Calculated properties

Within LDA, Sr2MgAsPO8 (R3m) (remark: doubtful: it includes the strain energy of another functional's geometry) is found to have a formation enthalpy of -2.7 eV per atom. Al7Cu6Pd (P2/m, No. 10) was studied in HSE06, where its formation enthalpy equals -0.3 eV per atom. Within r2SCAN, Au3Cr5 (P4/mmm, No. 123) (remark: doubtful: it relaxed to a cell whose proportions differ from the given one's by over 8%) is found to have a formation enthalpy of 0.1 eV per atom. Within PBEsol, Pd3Ba2P3 (Immm, No. 71) is found to have a formation enthalpy of -0.9 eV per atom. Within r2SCAN, ordered FeIr2In0.75Ga0.25 (Pm-3m, No. 221) is found to have a formation enthalpy of -0.2 eV per atom. Within SevenNet-l3i5 (machine-learned potential), Sr2ScNbO6 (Fm-3m) is found to have a formation enthalpy of -3.1 eV per atom. Ga3InBSb5 (R3m, No. 160) was studied in HSE06 (remark: doubtful: it includes the strain energy of another functional's geometry), where its formation enthalpy equals 0.0 eV per atom. Ga2CdAu2La (P-3m1, No. 164) was studied in PBEsol, where its formation enthalpy equals -0.6 eV per atom.